DFT results

AMSET without the carriers' screening of phonons (r²SCAN's bands fitted to HSE06's, with spin-orbit coupling) run on BiSiTe3 (P-31m) finished: electron mobility at 600 K (AMSET) = 126 cm²/Vs, (S²σ)_max (n-type, T = 600 K, AMSET) = 4.9 μW/(cm K²), S (AMSET, n_e = 10¹⁹ cm⁻³, T = 600 K) = -178 uV/K, maximum figure of merit zT under electron doping at 600 K using an assumed lattice thermal conductivity = 0.24, AMSET-calculated n-type mobility at 600 K along the axis with the second-highest mobility = 176 cm²/Vs, polar optical phonon scattering rate of electrons in the pure crystal at 600 K = 73.2 per ps
PBEsol run on 211 MAX phase Ti2AlC finished: E_f = -0.8 eV per atom
r²SCAN+rVV10 run on CsHg2I5 (P2_1/m) finished: calculated bandgap = 1.7 eV
r²SCANh run on Ga2Al4O9 (C2/m) (remark: without LO-TO splitting) finished: ω_max(Γ) = 839 cm^-1